DFT results

At the PBE level, Ti3AlGe2 (P63/mmc) shows an electronic density of states near the Fermi level (within about 0.4 eV) of 0.589 states/eV per atom. At the PBEsol level, Al₂BCW₂ (Amm2, #38) shows a volume per atom of 11.4 Å^3/atom. At the r2SCAN+rVV10 level, Nb₂Ni₈TaTi (R3m, #160) shows an electronic density of states near the Fermi level (within about 0.4 eV) of 1.255 states/eV per atom. At the PBEsol level, LiNaNb₂O₆ (R3, #146) ((0001) biaxial strain, ε_∥ = +2%, ε_⊥ = 0) (remark: doubtful) shows a direction-averaged hole mass m_h (harmonic mean) of 2.983 mₑ. According to PBEsol, Na2VCS (P-6m2) has an E_f of 0.14 eV/atom. At the PBE level, Li₂NbO₆Sb (R3̄, #148) shows a volumetric mass density of 4.987 g cm⁻³, an average distance from each atom to its closest neighbor of 1.986 Å, a unit cell dimension a of 5.197 Å, a c of 13.86 Å and an average distance from the Sb site to its 6 nearest neighbors of 2.006 Å. According to PBEsol, zirconium orthogermanate (P4̄m2, #115) (remark: doubtful) has a direction-averaged hole mass m_h (harmonic mean) of 1.568 mₑ. At the LDA level, Ge₃V (Pm3̄n, #223) (+1.5% [111] uniaxial strain) shows a calculated band gap of 0.00 eV.